Calculations on a single niobium adatom at an A-type step, with its square microfacet, on Ni(111) with RPBE (remark: the adatom is metastable, as it's lower once it enters or rearranges the surface) yield an energy change on moving from the terrace to the foot of the step of -1.197 eV.
Calculations on a single copper adatom at an A-type step, with its square microfacet, on Ag(111) with GGA-PBEsol yield an energy change on moving from the terrace to the foot of the step of -0.634 eV.
With r2SCAN+rVV10, we obtain for a single nickel adatom at an A-type step, with its square microfacet, on Re(0001) an energy change on moving from the terrace to the foot of the step of -0.984 eV.
With r2SCAN+rVV10, we obtain for a single Nb adatom at a B step (with a triangular microfacet) of Rh(111) (remark: the adatom is metastable, as it's lower once it enters or rearranges the surface; the slab's magnetism may be an artefact) an energy change on moving from the terrace to the foot of the step of -0.864 eV.
Calculations on an isolated Pd adatom at the B-type step (triangular microfacet) on Ti(0001) with GGA-PBEsol yield an energy change on moving from the terrace to the foot of the step of -0.222 eV.
Calculations on a single Mg adatom at a close-packed step on the Cu(100) surface with GGA-PBEsol yield an energy change on moving from the terrace to the foot of the step of -0.469 eV.
Calculations on an isolated hafnium adatom at an A step on Hf(0001) with GGA-PBEsol yield an energy change on moving from the terrace to the foot of the step of -1.144 eV.
Calculations on a single Pt adatom at a close-packed step on the W(110) surface with r2SCAN+rVV10 (remark: the slab's magnetism may be an artefact) yield an energy change on moving from the terrace to the foot of the step of -0.288 eV.
With RPBE, we obtain for a single Zn adatom at a close-packed step on the Ta(110) surface an energy change on moving from the terrace to the foot of the step of -0.338 eV.
With RPBE, we obtain for a single Ta adatom at a close-packed step of V(110) (remark: the adatom is metastable, as it's lower once it enters or rearranges the surface) an energy change on moving from the terrace to the foot of the step of -1.070 eV.
With GGA-PBEsol, we obtain for a single Zn adatom at a close-packed step on the Nb(110) surface an energy change on moving from the terrace to the foot of the step of -0.634 eV.
With r2SCAN+rVV10, we obtain for a single chromium adatom at an A-type step, with its square microfacet, on Ir(111) an energy change on moving from the terrace to the foot of the step of -1.198 eV.
Calculations on a single Ag adatom at an A step (with a square microfacet) of Au(111) with GGA-PBEsol yield an energy change on moving from the terrace to the foot of the step of -0.638 eV.
With RPBE, we obtain for a single gold adatom at an A-type step, with its square microfacet, on Pd(111) (remark: the slab's magnetism may be an artefact) an energy change on moving from the terrace to the foot of the step of -0.542 eV.
With RPBE, we obtain for a single Au adatom at a close-packed step on the Al(100) surface an energy change on moving from the terrace to the foot of the step of -0.116 eV.
Calculations on a single bismuth adatom at an A-type step, with its square microfacet, on Ru(0001) with RPBE yield an energy change on moving from the terrace to the foot of the step of -0.847 eV.
Calculations on a single titanium adatom at an A-type step, with its square microfacet, on Pt(111) with GGA-PBEsol yield an energy change on moving from the terrace to the foot of the step of -1.203 eV.
Calculations on an isolated Ta adatom at the B-type step (triangular microfacet) on Os(0001) with RPBE yield an energy change on moving from the terrace to the foot of the step of -0.736 eV.